crystal  space group  method  result
FrAlS2  No. 15  r2SCAN+rVV10  Al 3p electron count per atom (filled states) 1.7; S 3p electron count per atom (filled states) 4.9; mean energy of the filled sulfur 3p states measured from the valence band edge -1.65 eV
Ba3Au4Ge4  No. 71  r²SCAN  Ge 4p electron count per atom (filled states) 3.4; band center ε_4p − EF of occupied Ge states -2.57 eV
La2Pt6SiB  No. 107  r²SCAN  La 5d electron count per atom (filled states) 2.0; band center ε_5d − EF of occupied La states -3.82 eV; La 4f electron count per atom (filled states) 0.2; band center ε_4f − EF of occupied La states -2.88 eV; Pt 5d electron count per atom (filled states) 8.9; band center ε_5d − EF of occupied Pt states -3.96 eV
Y7Ni2Zn  P4/mbm  r²SCAN  Y 4d electron count per atom (filled states) 2.2; band center ε_4d − EF of occupied Y states -1.26 eV; Ni 3d electron count per atom (filled states) 8.9; band center ε_3d − EF of occupied Ni states -1.95 eV; Zn 3d electron count per atom (filled states) 9.9; band center ε_3d − EF of occupied Zn states -7.05 eV
TiCuSb  No. 139  r²SCAN  Ti 3d electron count per atom (filled states) 3.1; band center ε_3d − EF of occupied Ti states -2.08 eV; Cu 3d electron count per atom (filled states) 9.7; band center ε_3d − EF of occupied Cu states -3.60 eV; Sb 5s electron count per atom (filled states) 1.6; band center ε_5s − EF of occupied Sb states -10.79 eV
La3PtZn3  No. 44  r²SCAN  La 5d electron count per atom (filled states) 2.5; band center ε_5d − EF of occupied La states -1.80 eV; La 4f electron count per atom (filled states) 0.2; band center ε_4f − EF of occupied La states -1.54 eV; Pt 5d electron count per atom (filled states) 9.0; band center ε_5d − EF of occupied Pt states -3.47 eV
Pd12PtCu6  No. 148  r²SCAN  Pd 4d electron count per atom (filled states) 9.3; band center ε_4d − EF of occupied Pd states -2.61 eV; Pt 5d electron count per atom (filled states) 9.0; band center ε_5d − EF of occupied Pt states -2.98 eV; Cu 3d electron count per atom (filled states) 9.8; band center ε_3d − EF of occupied Cu states -2.02 eV
Tl2NpO4  No. 139  r2SCAN+U  Np 5f electron count per atom (filled states) 3.6; mean energy of the filled neptunium 5f states measured from the valence band edge -1.80 eV; O 2p electron count per atom (filled states) 4.5; mean energy of the filled oxygen 2p states measured from the valence band edge -2.54 eV
NiRh2F12  No. 2  r2SCAN+U+rVV10  Ni 3d electron count per atom (filled states) 8.1; mean energy of the filled nickel 3d states measured from the valence band edge -2.54 eV; Rh 4d electron count per atom (filled states) 6.3; mean energy of the filled rhodium 4d states measured from the valence band edge -4.60 eV; F 2p electron count per atom (filled states) 5.5; mean energy of the filled fluorine 2p states measured from the valence band edge -3.60 eV
RbInThBr6  No. 163  r2SCAN+rVV10  Rb 4p electron count per atom (filled states) 6.0; mean energy of the filled rubidium 4p states measured from the valence band edge -9.95 eV; In 5s electron count per atom (filled states) 2.0; mean energy of the filled indium 5s states measured from the valence band edge -1.84 eV; In 5p electron count per atom (filled states) 0.8; Th 6d electron count per atom (filled states) 2.1
FeNi2Al4  R-3m  r²SCAN  Fe 3d electron count per atom (filled states) 7.0; band center ε_3d − EF of occupied Fe states -2.21 eV; Ni 3d electron count per atom (filled states) 8.9; band center ε_3d − EF of occupied Ni states -2.44 eV; Al 3p electron count per atom (filled states) 2.3; band center ε_3p − EF of occupied Al states -3.96 eV
Ni3Sn-type Mg3Cd  -  r²SCAN  Cd 4d electron count per atom (filled states) 10; band center ε_4d − EF of occupied Cd states -9.29 eV
Ca3GaSn12  No. 123  r²SCAN  Ga 4s electron count per atom (filled states) 1.7; band center ε_4s − EF of occupied Ga states -4.56 eV; Ga 4p electron count per atom (filled states) 1.5; band center ε_4p − EF of occupied Ga states -4.36 eV; Sn 5s electron count per atom (filled states) 1.7; band center ε_5s − EF of occupied Sn states -6.72 eV
La5IrGe2  No. 55  r²SCAN  La 5d electron count per atom (filled states) 2.1; band center ε_5d − EF of occupied La states -1.81 eV; La 4f electron count per atom (filled states) 0.2; band center ε_4f − EF of occupied La states -1.57 eV; Ir 5d electron count per atom (filled states) 7.9; band center ε_5d − EF of occupied Ir states -2.88 eV
Sr2AgGa  No. 11  r²SCAN  Ag 4d electron count per atom (filled states) 9.9; band center ε_4d − EF of occupied Ag states -5.05 eV; Ga 4s electron count per atom (filled states) 1.6; band center ε_4s − EF of occupied Ga states -5.86 eV; Ga 4p electron count per atom (filled states) 3.3; band center ε_4p − EF of occupied Ga states -1.18 eV
Ta5Ru6Al  No. 71  r²SCAN  Ta 5d electron count per atom (filled states) 3.8; band center ε_5d − EF of occupied Ta states -3.42 eV; Ru 4d electron count per atom (filled states) 7.3; band center ε_4d − EF of occupied Ru states -3.32 eV; Al 3p electron count per atom (filled states) 2.3; band center ε_3p − EF of occupied Al states -4.00 eV
La5Pb4  No. 62  r²SCAN  Pb 6p electron count per atom (filled states) 2.9; band center ε_6p − EF of occupied Pb states -1.52 eV
Tl2BeSnTe4  No. 121  r2SCAN+rVV10  Te 5s electron count per atom (filled states) 1.7; mean energy of the filled tellurium 5s states measured from the valence band edge -10.69 eV; Te 5p electron count per atom (filled states) 4.3; mean energy of the filled tellurium 5p states measured from the valence band edge -2.12 eV
Cs2LiNp3S8  No. 1  r2SCAN+rVV10  Cs 5p electron count per atom (filled states) 6.0; mean energy of the filled cesium 5p states measured from the valence band edge -8.07 eV; Np 6d electron count per atom (filled states) 2.4; Np 5f electron count per atom (filled states) 3.9; mean energy of the filled neptunium 5f states measured from the valence band edge -0.89 eV; S 3p electron count per atom (filled states) 4.6
La6SbP2S3  C2/m  r2SCAN+rVV10  La 5d electron count per atom (filled states) 2.0; La 4f electron count per atom (filled states) 0.2; band center ε_4f − EF of occupied La states -2.35 eV; Sb 5s electron count per atom (filled states) 1.4; band center ε_5s − EF of occupied Sb states -9.15 eV; Sb 5p electron count per atom (filled states) 3.6
YFe2Co9  No. 127  r²SCAN  Y 4d electron count per atom (filled states) 2.4; band center ε_4d − EF of occupied Y states -2.71 eV; Fe 3d electron count per atom (filled states) 6.6; band center ε_3d − EF of occupied Fe states -3.28 eV; Co 3d electron count per atom (filled states) 7.8; band center ε_3d − EF of occupied Co states -2.85 eV
NiPtCuZn  No. 216  r²SCAN  Zn 3d electron count per atom (filled states) 10; band center ε_3d − EF of occupied Zn states -7.24 eV
GdY2PdPt2In3  Amm2  r²SCAN  Pd 4d electron count per atom (filled states) 9.3; band center ε_4d − EF of occupied Pd states -3.37 eV; Pt 5d electron count per atom (filled states) 9.0; band center ε_5d − EF of occupied Pt states -3.33 eV; In 5s electron count per atom (filled states) 1.1; band center ε_5s − EF of occupied In states -5.88 eV
CeAgPa2O8  No. 22  r²SCAN  Ag 4d electron count per atom (filled states) 9.4; mean energy of the filled silver 4d states measured from the valence band edge -2.87 eV; Ce 5d electron count per atom (filled states) 1.3; mean energy of the filled cerium 5d states measured from the valence band edge -3.82 eV; Ce 4f electron count per atom (filled states) 0.9; mean energy of the filled cerium 4f states measured from the valence band edge -2.15 eV
TaPd2  No. 71  r²SCAN  Ta 5d electron count per atom (filled states) 3.8; band center ε_5d − EF of occupied Ta states -2.74 eV; Pd 4d electron count per atom (filled states) 9.2; band center ε_4d − EF of occupied Pd states -3.61 eV
Ac2AgAu3  No. 25  r²SCAN  Au 5d electron count per atom (filled states) 9.6; band center ε_5d − EF of occupied Au states -4.73 eV
Rh4PdIn5  P4/mmm  r²SCAN  In 5p electron count per atom (filled states) 2.0; band center ε_5p − EF of occupied In states -4.20 eV
Rb4NaF6  No. 167  r²SCAN  Rb 4p electron count per atom (filled states) 6.0; band center ε_4p − EF of occupied Rb states -7.10 eV; F 2p electron count per atom (filled states) 5.7; band center ε_2p − EF of occupied F states -0.69 eV
Li2AgSbSe4  No. 82  r2SCAN+rVV10  Ag 4d electron count per atom (filled states) 9.8; mean energy of the filled silver 4d states measured from the valence band edge -2.89 eV; Sb 5s electron count per atom (filled states) 1.4; mean energy of the filled antimony 5s states measured from the valence band edge -10.29 eV; Sb 5p electron count per atom (filled states) 2.6; Se 4p electron count per atom (filled states) 4.8
NbVPt4  No. 47  r²SCAN  Nb 4d electron count per atom (filled states) 4.1; band center ε_4d − EF of occupied Nb states -3.05 eV; V 3d electron count per atom (filled states) 3.8; band center ε_3d − EF of occupied V states -1.91 eV; Pt 5d electron count per atom (filled states) 8.9; band center ε_5d − EF of occupied Pt states -3.75 eV
ZrNiAs  P63/mmc  r²SCAN  As 4p electron count per atom (filled states) 3.9; band center ε_4p − EF of occupied As states -4.73 eV
Zr3Ni2RhGa3  P-62m  r²SCAN  Zr 4d electron count per atom (filled states) 3.0; band center ε_4d − EF of occupied Zr states -2.36 eV; Ni 3d electron count per atom (filled states) 8.8; band center ε_3d − EF of occupied Ni states -2.31 eV; Rh 4d electron count per atom (filled states) 8.3; band center ε_4d − EF of occupied Rh states -2.81 eV